Computed values

DFT-r2SCAN gives TiNiRuRh [Pmmm, #47] a lightness (L*) of 85, an a* of -1, a color parameter b* of 0.00 and a CIELAB chroma C* of 1. DFT-r2SCAN gives Ni5GaP [P4/mmm, #123] a lightness (L*) of 82, an a* of -1, a color parameter b* of 5 and a CIELAB chroma C* of 5. DFT-r2SCAN gives HfTi3In2C2 [P3m1, #156] a lightness (L*) of 77, an a* of -1, a color parameter b* of 5 and a CIELAB chroma C* of 5. DFT-r2SCAN predicts that ScNi5Al7 [Imm2] has a lightness (L*) of 76, an a* of 0.00, a color parameter b* of 0.00 and a CIELAB chroma C* of 0.00. DFT-r2SCAN gives Pt2GeSi2 [P21/m] a lightness (L*) of 78, an a* of 1, a color parameter b* of 4 and a CIELAB chroma C* of 4. DFT-r2SCAN gives KIrPtGe2 [I-4m2, #119] a lightness (L*) of 72, an a* of 1, a color parameter b* of -5 and a CIELAB chroma C* of 5. DFT-r2SCAN predicts that Rh3Si7 [Im-3m, #229] has a lightness (L*) of 76, an a* of -1, a color parameter b* of -2 and a CIELAB chroma C* of 2. DFT-r2SCAN predicts that Y4NiZn3 [P4/mmm] has a lightness (L*) of 73, an a* of 1, a color parameter b* of 0.00 and a CIELAB chroma C* of 1. DFT-r2SCAN predicts that Y2CoPdAl4 [Amm2, #38] has a lightness (L*) of 77, an a* of 3, a color parameter b* of 0.00 and a CIELAB chroma C* of 3. DFT-r2SCAN predicts that CaMg3 [P63/mmc, #194] has a lightness (L*) of 92, an a* of -2, a color parameter b* of 4 and a CIELAB chroma C* of 4. DFT-r2SCAN predicts that ZrTiCo2 [Cmcm, #63] has a lightness (L*) of 75, an a* of 0.00, a color parameter b* of -3 and a CIELAB chroma C* of 3. DFT-r2SCAN predicts that SrPd3P2 [C2/m, #12] has a lightness (L*) of 72, an a* of 7, a color parameter b* of 7 and a CIELAB chroma C* of 10. DFT-r2SCAN gives YbNi4Au [F-43m] a lightness (L*) of 84, an a* of -1, a color parameter b* of 4 and a CIELAB chroma C* of 4. r2SCAN+rVV10 gives Ba2IrGaN [P4/mmm, #123] a lightness (L*) of 74, an a* of 6, a color parameter b* of 4 and a CIELAB chroma C* of 7. DFT-r2SCAN predicts that ScPd6Ag [P4/mmm, #123] has a lightness (L*) of 79, an a* of -2, a color parameter b* of -9 and a CIELAB chroma C* of 9. r2SCAN+U+rVV10 gives Ca2NiO3Br [P4/nmm, #129] a lightness (L*) of 40, an a* of 2, a color parameter b* of -10 and a CIELAB chroma C* of 10. DFT-r2SCAN gives ScAg4In [P6/mmm, #191] a lightness (L*) of 74, an a* of 17, a color parameter b* of -1 and a CIELAB chroma C* of 17. DFT-r2SCAN gives Pt3AgB [R-3m, #166] a lightness (L*) of 78, an a* of 4, a color parameter b* of 5 and a CIELAB chroma C* of 6. DFT-r2SCAN gives La2Pt7 [R-3m, #166] a lightness (L*) of 82, an a* of 0.00, a color parameter b* of 3 and a CIELAB chroma C* of 3. DFT-r2SCAN predicts that Ca2Cu2Sn3 [Cmcm, #63] has a lightness (L*) of 77, an a* of -2, a color parameter b* of 0.00 and a CIELAB chroma C* of 2. DFT-r2SCAN predicts that Ca2Pd3Ga4 [Fmmm, #69] has a lightness (L*) of 84, an a* of 2, a color parameter b* of 4 and a CIELAB chroma C* of 5. DFT-r2SCAN gives RhIr2Ga8 [C2/m, #12] a lightness (L*) of 76, an a* of 1, a color parameter b* of 1 and a CIELAB chroma C* of 1. DFT-r2SCAN gives Sr2Pd6BAs [R-3m, #166] a lightness (L*) of 76, an a* of -2, a color parameter b* of 9 and a CIELAB chroma C* of 9. DFT-r2SCAN gives Ca6Zn5Al [Cmmm, #65] a lightness (L*) of 78, an a* of -5, a color parameter b* of -5 and a CIELAB chroma C* of 7.